{"compound": "ordered MgTe0.75Se0.25", "space_group": "Pm-3m, cubic", "method": "hybrid DFT (HSE06)", "remark": "doubtful: it includes the strain energy of another functional's geometry", "energy relative to the composition-weighted average of MgSe and MgTe in their Fm-3m forms [meV/atom]": 40.03}